First-principles data

[r2SCAN on HSE06 geometries] α-aluminum(III) oxide, interstitial H atom neighboring an interstitial H atom, charge -1, spin 1/2, about C1 symmetry, nucleus: Al with 6 O at 1.87 to 2.00 Å and 1 H at 1.91 Å, 1.91 Å from the atom with the most spin (remark: this charge is never the stable one): quadrupole coupling eQVzz/h of ²⁷Al = -2.35 MHz, net spin on the atom (in its Voronoi cell) = 0.003 electrons
[HSE06 hybrid DFT] wurtzite AlN (P63mc), interstitial H, charge 0, spin 1/2, about C3v symmetry, nucleus: Al with 4 N at 1.89 to 1.92 Å and 1 H at 1.97 Å, 1.97 Å from the atom with the most spin, mean of 3 alike (remark: this charge is never the stable one): quadrupole coupling eQVzz/h of ²⁷Al = 2.59 MHz, field-gradient asymmetry η = 0.15, net spin on the atom (in its Voronoi cell) = 0.004 electrons, net s spin on the atom (in its PAW sphere) = -0.001 electrons, net p spin on the atom (in its PAW sphere) = -0.003 electrons, net d spin on the atom (in its PAW sphere) = 0.007 electrons